DFT results

Formula	Case	Method	Remark	Result
asymmetric 52.2° grain boundary (5 -11 3)/(-5 -9 7) (Σ31) in CsCl-type NiAl	-	r2SCAN meta-GGA	not checked against measurements; may depend on the cell's size	GB energy 1.28 J/m^2
Σ39 (752)[-111] symmetric tilt grain boundary in fcc Cu	-	r2SCAN meta-GGA	this method missed its lab check	GB energy 0.961 J/m^2; excess volume per unit area 0.30 angstrom
Σ75 (7-51)[11-2] symmetric tilt grain boundary in rock-salt TiN	-	RPBE	not checked against measurements	GB energy 2.008 J/m^2
Σ9 (111)/(-1-15)[1-10] asymmetric tilt grain boundary in bcc Mo	-	r2SCAN meta-GGA	this method missed its lab check	GB energy 2.262 J/m^2; excess volume per unit area 0.27 angstrom
asymmetric (1̄ 3 1̄)/(2̄ 0 1) grain boundary of C54 TiSi₂ with 67° misorientation	cell setting with a < b < c	RPBE	not checked against measurements	GB energy 1.14 J/m^2
Σ43 (335)[1-10] symmetric tilt grain boundary in rock-salt HfN	-	RPBE	not checked against measurements	GB energy 1.631 J/m^2
the Σ9 (114)[1-10] symmetric tilt grain boundary in CsCl-type IrAl	-	DFT (PBEsol)	not checked against measurements	GB energy 1.325 J/m^2
asymmetric grain boundary in MnP-type NiSi with boundary planes (3 2̄ 5) and (4̄ 1 5̄) and a misorientation angle of 96°	-	DFT (PBEsol)	not checked against measurements; a lower structure may exist	GB energy 1.06 J/m^2